Computed values

- bond scission in Ni(CH2CHCH2)2* to give Ni(CH2CHCH2)* and CH2CHCH2* on Si-terminated NiSi2(111) with a pre-existing I adlayer of 5.2 atoms per nm², lateral cell area: 1.15 nm²: RPBE//rev-vdW-DF2 (remark: the reactant is unbound in this method, so this means little) ETS − EIS, with the adsorbed reactant as initial state 0.07 eV
- near-interface Si vacancy at nitrided SiO2 on the polar faces of 4H-SiC, 3.8 Å into the 4H-SiC from interface 2, the C face, (000-1), of 4H-SiC against nitrided SiO2, at a site bonded to 4 C: DFT-HSE06 (remark: one site in one model; a metastable level; the defect moves or rebonds away from this site; its rebonding leaves an atom further out short of a bond; this method missed its lab check) trap energy ET − EV for the +1/0 transition, with EV of 4H-SiC 2.19 eV, +1/0 defect level measured down from the conduction-band bottom of 4H-SiC 0.94 eV, Et − Ev (+1/0), a-SiO2 4.51 eV, conduction band minimum of amorphous SiO2 minus the (+1/0) charge transition level 2.96 eV
- CH3N(C)CH2CH(CH3)O* → CH3N(C)CH2C(CH3)O* + H* on Ni(111): harmonic transition-state theory on RPBE//rev-vdW-DF2 log10 of the forward rate constant in s⁻¹ at 200 °C 2.8, log10 of the forward rate constant in s⁻¹ at 300 °C 4.8, log10 of the forward rate constant in s⁻¹ at 400 °C 6.1, common logarithm of the rate constant of the back reaction in s⁻¹ per site, at 300 °C and unit coverages 7.9
- fluorinated monoclinic HfO2(-111) surface at a F coverage of 18.3 nm⁻², reaction Hf(OCH3)* + 3 F* → Hf vacancy + HfF3(OCH3)(g) at a top Hf atom (originally bonded to 6 F; already out on the surface, 6.3 Å from its lattice site), 1.31 nm² supercell with the surface rebuilt: HSE06-D3(BJ)//r2SCAN+rVV10 (remark: not checked against measurements; includes a rearrangement of the surface; the surface has many rebuilt forms, and lower ones may exist; the surface is metastable, as it has a lower form) desorption energy (E_des) of the etch product 2.71 eV
- gas-phase electron-impact dissociative ionization HfF4(CO) + e⁻ → CO⁺ + HfF4 + 2e⁻: CCSD(T)//ωB97X-D3(BJ) (remark: not checked against measurements) thermochemical reaction threshold ΔE(0 K) 14.29 eV
- the gas-phase ligand exchange Ru(CH3)Cp(CO)2 + GeH4 → RuHCp(CO)2 + GeH3CH3: transition-state theory with Eckart tunneling on r2SCAN-D4//ωB97X-D3(BJ) (remark: not checked against measurements; part of the path wasn't followed, so the barrier may be higher; a far lower saddle may exist) common logarithm of the high-pressure limiting rate coefficient in cm³ molecule⁻¹ s⁻¹ at 100 °C -38.1, common logarithm of the high-pressure limiting rate coefficient in cm³ molecule⁻¹ s⁻¹ at 200 °C -33.0, common logarithm of the high-pressure limiting rate coefficient in cm³ molecule⁻¹ s⁻¹ at 300 °C -29.6, common logarithm of the high-pressure limiting rate coefficient in cm³ molecule⁻¹ s⁻¹ at 400 °C -27.3
- uncoated wurtzite-phase ZnO (10-10), ordered monolayer of the carboxylic acid C11H5F17O2 (R-COOH → RCOO* + H*, R = 1H,1H,2H,2H-perfluorodecyl, H* on a surface anion), 2.39 molecules per square nanometre, with 2 in the computational cell: BEEF-vdW on rev-vdW-DF2 geometries (remark: this kind of calculation missed its lab check; such changes were mostly too negative) work function change upon coating (vacuum level shift, no band bending) 0.19 eV
- Rh(Me-amd)(CO)2 + CH3 → Rh(CH3NC(CH2)NCH3)(CO)2 + CH4 in the gas phase, Me-amd: N,N'-dimethylacetamidinate: transition-state theory with Eckart tunneling on r2SCAN-D4//ωB97X-D3(BJ) (remark: not checked against measurements) common logarithm of the high-pressure limiting rate coefficient in cm³ molecule⁻¹ s⁻¹ at 100 °C -16.5, common logarithm of the high-pressure limiting rate coefficient in cm³ molecule⁻¹ s⁻¹ at 200 °C -16.0, common logarithm of the high-pressure limiting rate coefficient in cm³ molecule⁻¹ s⁻¹ at 300 °C -15.6, common logarithm of the high-pressure limiting rate coefficient in cm³ molecule⁻¹ s⁻¹ at 400 °C -15.3